When a Zn atom (bonded to 4 O; 2.93 Å from the defect) at interstitial H (charge +1; as a hydroxyl; nearest metals Zn at 2.4 Å, Ga at 2.5 Å, In at 2.8 Å, In at 2.9 Å and Zn at 2.9 Å) in InGaZnO4 in the amorphous phase is calculated with LAK on r²SCAN geometries (remark: such values missed their lab check; a learned potential made the glass; includes a lasting rearrangement of the glass), the quadrupole coupling C_Q of ⁶⁷Zn is 16.3 MHz.